- ClHSZr (R3m, no. 160): HSE06+D3(BJ) theoretical smallest direct gap 3.135 eV, orientationally averaged effective hole mass (harmonic average) 0.830 m_e, G_H 34.55 GPa, isotropic Young's modulus in the Voigt–Reuss–Hill (VRH) scheme 85.70 GPa, elastic stiffness c11 196.8 GPa, elastic stiffness c12 52.30 GPa
- CdMgSSe (P4/mmm, no. 123): DFT-HSE06 theoretical smallest direct gap 1.957 eV, G_H 40.80 GPa, isotropic Young's modulus in the Voigt–Reuss–Hill (VRH) scheme 103.4 GPa, elastic stiffness c11 129.8 GPa, elastic stiffness c12 47.65 GPa, elastic stiffness c13 45.64 GPa
- cesium lead iodide (I4/mcm, no. 140): DD-r2SCANH theoretical smallest direct gap 2.588 eV
- Ga₅InSb₆ (P3m1, no. 156), -2% biaxial strain in the (10-10) plane: DFT-HSE06 theoretical smallest direct gap 0.206 eV
- ClI₃Ti (P6₃mc, no. 186): HSE06+D3 theoretical smallest direct gap 2.939 eV
- Br₄Cu₂KLi (I222, no. 23), -0.5% uniaxial strain along [010]: HISS theoretical smallest direct gap 5.130 eV
- PdPtSn2S8 (P-1): rVV10 theoretical smallest direct gap 0.975 eV
- wolframite-type gallium tantalate, +2.4% biaxial strain in the (001) plane, other dimensions held: TASK theoretical smallest direct gap 4.864 eV